Computed values

Calculations on the (001) facet of Ir2Co5 intermetallic [C2/m] (16.8 Å slab) with r²SCAN (remark: doubtful: two programs disagree under PBEsol) yield a net magnetic moment of 1.70 μB/atom.

Calculations on vanadium tin oxide (VSnO4) [I41md] with r²SCAN yield a net magnetic moment of 0.17 μB/atom.

With PBEsol, we obtain for V3Mo8 intermetallic [C2/m] an elastic Debye temperature of 464.5 K.

Calculations on the Sb(Te) defect (site 5 of 5) in Zn8Se3Te5 [P3m1] (1 out of 15) with r²SCAN+rVV10 (remark: doubtful) yield a net spin moment of the cell of 0.423 μB and a largest spin moment on one atom of 0.079 μB.

With HISS, we obtain for the Ge(Sn) defect in CaGa2Sn intermetallic [Pnma] (1 out of 8) a density of states within about 0.4 eV of the Fermi level of 0.174 states/eV per atom.

Calculations on calcium vanadium oxide (CaV3O8) [C2/m] with vdW-DF2 yield a net magnetic moment of 0.08 μB/atom.

With r²SCAN+rVV10, we obtain for ScMnRh2 intermetallic [P4/mmm] a density of states within about 0.4 eV of the Fermi level of 0.451 states/eV per atom, a spin polarisation near the Fermi level of 31.41 % and a largest spin moment on one atom of 4.006 μB.

Calculations on Cd3BeTe2Se2 [Cmm2] with PBEsol yield a shear modulus (Hill average) of 18.98 GPa, a Young's modulus (Hill average) of 50.63 GPa, a highest zone-centre vibration of the computed cell of 425.1 cm⁻¹, an energy of mixing from BeCd3Se4 and BeCd3Te4 in the P-43m structure of 15.96 meV/atom, a Poisson's ratio (Hill average) of 0.334 and a longitudinal speed of sound in a polycrystal of 3.663 km/s.

Calculations on the Heusler InNi2Zr (110) surface [Fm-3m] (8.8 Å slab) with r²SCAN yield a work function of 4.01 eV.

With PBEsol, we obtain for Sc6PtSe2 [P-62m] (remark: without LO-TO splitting) a highest zone-center phonon frequency of 276 cm-1.

With r²SCAN+D3(BJ), we obtain for the H(i)^0 defect in gallium aluminum nitride (Ga2AlN3) [C2221] (48-atom supercell, referenced to the pure elements) a formation energy of 3.45 eV.

Calculations on a (110) film of Pt8Pd (about 12 Å thick ({100} on the underlying cubic axes)) with HSE06 yield a work function of 5.80 eV.